[one-shot HSE06 on r2SCAN+rVV10 orbitals and geometries] substrate-free ZrO2 film with a thickness of 6 cation layers, cut parallel to the (100) plane of the polar Pca21 crystal, top and bottom surfaces each losing 1 O per 26 Å² cell and gaining 2 F per O lost, polar direction c (remark: this method missed its lab check; the k-mesh can miss a band edge): ionisation energy from the bulk band edge (mean of both faces) = 8.93 eV
[r2SCAN+rVV10] m-HfO2 (-111) slab in vacuum (P21/c, 8 cation layers), lateral cell dimensions optimized, as-cut areas used, no adsorbates (remark: the same calculation in HSE06 missed its lab check; the k-mesh can miss a band edge): ionisation energy from the bulk band edge (mean of both faces) = 7.29 eV
[one-shot HSE06 on r2SCAN+rVV10 orbitals and geometries] free-standing (111) slab of nonpolar orthorhombic (Pbcn) Hf0.5Zr0.5O2 with 5 cation layers, indexing cell: 4.9 × 5.7 × 5.2 Å, cation order: alternating Hf/Zr planes, biaxial strain: +1.5%, adsorbates: none (remark: not checked against measurements; the k-mesh can miss a band edge): ionisation potential referenced to the higher of the two faces' vacuum levels = 7.69 eV, IP (surface with the lower vacuum level) = 7.58 eV, electron affinity χ on the side with the higher vacuum level = 2.26 eV, EA (lower-vacuum-level face) = 2.14 eV, calculated band gap (counting any surface states) = 5.43 eV
[r2SCAN+rVV10] a free-standing (100) film of 6 cation layers cut from θ (C2/m) Al2O3, indexed on a 11.8 × 2.9 × 5.6 Å cell, in-plane lattice relaxed, with areas as cut, bare (remark: the same calculation in HSE06 missed its lab check; the k-mesh can miss a band edge): ionisation energy from the bulk band edge (mean of both faces) = 7.04 eV